monoclinic ZrO2 (P21/c, monoclinic), lanthanum incorporated on the zirconium sublattice, charge +2, spin 3/2, about C1 symmetry, nucleus: Zr with 7 O at 2.03 to 2.33 Å, 9.43 Å from the atom with the most spin
functional: r²SCAN on HSE06 geometries
remark: a lower, rearranged state exists
quadrupole coupling eQVzz/h of ⁹¹Zr: 24.8 MHz
net spin on the atom (in its Voronoi cell): 0.005 electrons

hafnium zirconium oxide (HfZrO4) (Pc, monoclinic), lanthanum incorporated on the hafnium sublattice, polar orthorhombic phase, Hf and Zr in alternate (001) planes, charge +2, spin 3/2, about C1 symmetry, nucleus: Zr with 7 O at 2.03 to 2.28 Å, 8.26 Å from the atom with the most spin
functional: r²SCAN on HSE06 geometries
remark: a lower, rearranged state exists; the defect's images may have set the spin's place
quadrupole coupling eQVzz/h of ⁹¹Zr: 22.6 MHz
net spin on the atom (in its Voronoi cell): 0.007 electrons